compound  space group  system  method  ionization energy [eV]
Ag2ZnIn2S5  Cm  (010) surface plane, 4.0 Å film  PBEsol+D3  5.56
Hf2TiO6  P42/mnm  (001) surface plane, 18.7 Å film  HLE17  6.12
LaCoC  P21/c  (010) surface plane, 6.2 Å film  GGA-PBEsol  2.49
BaInP  Pnma  (100) surface plane, 3.8 Å film  r2SCAN meta-GGA  3.16